Calculations on the H-loss channel giving CF3CHCF⁻ in DEA to gaseous CF3CH=CHF (parent molecule: (E)-1,3,3,3-tetrafluoropropene) with ωB97M-V//ωB97X-D3(BJ) (remark: not checked against measurements) yield a 0 K thermochemical limit for the reaction of 2.41 eV. Calculations on a substitutional antimony impurity (Sb(C)) in C (space group #227) (charge-neutral paramagnetic centers with 1 unpaired electron, N_def = 1×10^20 cm^-3) with HSE06 (partly with r2SCAN force constants) + T-matrix and Boltzmann transport (remark: the same calculation in r2SCAN missed its lab check; leaves out scattering by the defect's spin or reorientation; rough, as its electronic state depends on the k-points; the force constants are rough) yield a phonon heat conductivity at a temperature of 200 K of 601 W m⁻¹ K⁻¹, a phonon heat conductivity at a temperature of 400 K of 404 W m⁻¹ K⁻¹ and a phonon heat conductivity at a temperature of 600 K of 377 W m⁻¹ K⁻¹. With r2SCAN, we obtain for GaAs (space group F-43m) doped with 8.1×10²⁰ cm⁻³ Ge occupying 3.7% of the As sublattice (neutral dopants arranged periodically, fixed undoped r2SCAN cell, without spin-orbit interaction) (remark: not checked against measurements) a doping-induced shift of the lowest sublevel of the split valence band edge of -0.552 eV, a spectral weight carried by the lowest component of the split valence band maximum of 9 %, a doping-induced shift of the second-lowest sublevel of the split valence band edge of 0.157 eV and a spectral weight of the second-lowest sublevel of the split valence band edge of 90 %. Calculations on the aqueous cleavage of the Ge-Ge bond of GeF3-GeH3 (a cluster model of germanium) by F⁻ (3 further explicit waters, etchant at 1 mol/L, associative path) with LC-ωPBE-D3(BJ)/SMD//B3LYP-D4 (remark: this method missed its lab check; no saddle was found, so a constrained structure stands in for it; in ωB97M-V/SMD it lies below a neighboring minimum, so is no barrier from that side) yield a Gibbs free energy change at 25 °C from the separated reactants to transition state 1 (Ge-F bond-forming step) of 37.6 kJ mol⁻¹. With r2SCAN, we obtain for Pd5HgSe (space group P4/mmm) (r2SCAN structure) a resistivity–mean free path product for transport along a, constant-λ approximation of 26.3 ×10⁻¹⁶ Ω m², a ρλ along the c axis at constant λ of 27.1 ×10⁻¹⁶ Ω m² and a resistivity-mean free path product ρλ in the constant-λ approximation (from the orientationally averaged conductivity) of 26.5 ×10⁻¹⁶ Ω m². Calculations on a copper-on-titanium substitution (Cu(Ti)) in anatase TiO2 (charge +2, spin 5/2, about Cs symmetry, nucleus: O with 2 Ti at 1.92 to 1.94 Å and 1 Cu at 1.93 Å, 1.93 Å from the atom with the most spin) with HSE06 (remark: a lower, rearranged state exists) yield a ¹⁷O A_iso of -13.1 MHz, a ¹⁷O dipolar hyperfine coupling T (A∥ = a_iso + 2T) of -4.59 MHz, a quadrupolar coupling constant χ of oxygen-17 of -4.39 MHz, an asymmetry parameter η of 0.26, a N↑ − N↓ in the atom's Voronoi cell of 0.142 electrons and an integrated s spin density inside the atomic PAW sphere of 0.009 electrons. With transition-state theory on optB88-vdW//r2SCAN+rVV10, we obtain for the reaction AlMe2(OiPr) → C5H12AlO* + H* (by C-H scission; AlMe2(OiPr) = isopropoxodimethylaluminium) on clean (0001) facet of Co (at a gas pressure of 10 Pa, in a 0.84 nm² simulation cell) (remark: r2SCAN+rVV10 missed its lab check on sticking probabilities; assumes that the H is carried off; with estimated vibrations) a base-10 logarithm of the per-site net rate in s⁻¹ at 150 °C, assuming no competing reactions of 4.4, a base-10 logarithm of the per-site net rate in s⁻¹ at 250 °C, assuming no competing reactions of 4.3, a base-10 logarithm of the per-site net rate in s⁻¹ at 350 °C, assuming no competing reactions of 4.3 and a base-10 logarithm of the per-site net rate in s⁻¹ at 450 °C, assuming no competing reactions of 4.3. With transition-state theory on ωB97M-V//r2SCAN+rVV10, we obtain for the reaction Mo(CO)6 → Mo(CO)5* + CO at a full inhibitor layer of butanal (bound by butanal → C4H8O*; 0.9 per nm²) on a-Si3N4 surface bearing 4.3 NH2 groups and 4.3 NH groups per nm² (at a gas pressure of 10 Pa, in a 1.16 nm² simulation cell) (remark: not checked against measurements; its edge-sharing tetrahedra may be unusually reactive; one patch of a glass that a learned potential made; the slab has a lower form; with estimated vibrations) a base-10 logarithm of the per-site net rate in s⁻¹ at 150 °C, assuming no competing reactions of -7.6, a base-10 logarithm of the per-site net rate in s⁻¹ at 250 °C, assuming no competing reactions of -6.3 and a base-10 logarithm of the per-site net rate in s⁻¹ at 350 °C, assuming no competing reactions of -5.3. Calculations on cleavage of the MoH(CO)3–CO bond in gas-phase MoH(CO)4 with CCSD(T)//ωB97X-D3(BJ) (remark: not checked against measurements) yield a bond dissociation energy at 0 K of 1.51 eV. Calculations on the aqueous [Ga(NH3)3(OH)(H2O)2]²⁺ ion (octahedral structure, 2S + 1 = 1) with ωB97M-V/SMD//B3LYP-D4 with no outer waters yield an IAO charge on Ga of 1.30 e, an IAO fragment charge averaged over the NH3 ligands of 0.29 e, an IAO group charge averaged over the water ligands of 0.19 e, a net IAO charge on coordinated hydroxide of -0.57 e and an intrinsic atomic orbital (IAO) charge of the most positive hydrogen of 0.438 e. With CCSD(T)//PBE0-D3(BJ), we obtain for the gas-phase reaction B(OtBu)3 → B(OH)(OtBu)2 + Me2C=CH2 (remark: not checked against measurements) a molar enthalpy of reaction, Δ_rH_m, at 298 K of 57.2 kJ mol⁻¹. Calculations on an O atom (neighbours Ga at 1.82 Å (which has 4 O), Zn at 1.93 Å (5 O), In at 2.26 Å (6 O)) in amorphous InGaZnO4 (cooled at 3 K/ps) (defect-free, quenched sample 2, rearranged to a lower form, 1 eV broadening, energy scale calibrated to ZnO's measured peak) with LAK with a full core hole on r2SCAN geometries (remark: not checked against measurements; a learned potential made the glass) yield a maximum cross-section σ_max of the 1st of 3 O K-edge absorption peaks of 1.07 Mb, an O K-edge absorption cross section at the 2nd of 3 peaks of 0.67 Mb and an O K-edge absorption cross section at the 3rd of 3 peaks of 0.37 Mb. Calculations on the aqueous cleavage of the Ti-N bond of Ti(OOH)(OH)2-NHTi(OH)3 (a cluster model of titanium nitride in peroxide) by water (hydrolysis pathway, in pure water, 3 extra water molecules treated explicitly) with ωB97M-V/C-PCM//B3LYP-D4 (remark: this method missed its lab check; the metal has fewer neighbors than in many solids, so may react far more easily than its film; the metal may hold too few waters; ωB97M-V's barriers on metals are below measured ones; forms with a further bridge, which can be much lower, were left out) yield an overall free-energy barrier ΔG‡ (25 °C, largest climb from the reactants or any earlier minimum) of 15.9 kJ mol⁻¹ and a log10 k (Eyring, per bond, k in s⁻¹, 25 °C, pure water) of 10.0. Calculations on CCHCHCHC(C)CHC* + O* → CCHC(C)CHCCHC* + OH* on Ru(10-11) with harmonic transition-state theory on RPBE//rev-vdW-DF2 yield a log10 of the forward rate constant in s⁻¹ at 200 °C, per site at unit coverages of -1.5, a log10 of the forward rate constant in s⁻¹ at 300 °C, per site at unit coverages of 1.1, a log10 of the forward rate constant in s⁻¹ at 400 °C, per site at unit coverages of 2.9 and a log10(k_rev/s⁻¹) at 300 °C, per site at unit coverages of 2.6. With RPBE-D3//r2SCAN+rVV10, we obtain for BF3(ads) on a-SiO2, Si-CH3 site density 4.1 /nm² (not dissociated, surface concentration 0.69E14 cm-2) (remark: not checked against measurements; one small patch, and a learned potential made the glass; at best metastable, as a reacted form is lower in r2SCAN+rVV10) an E_ads (negative for stable adsorption) of -0.20 eV. Calculations on gaseous GaBrI (name: bromoiodogallium) with B2GP-PLYP-D3(BJ)//ωB97X-D3(BJ) (remark: not checked against measurements) yield a vertical ionization potential of 8.43 eV, an adiabatic IP of 7.53 eV and an adiabatic electron affinity of 3.08 eV.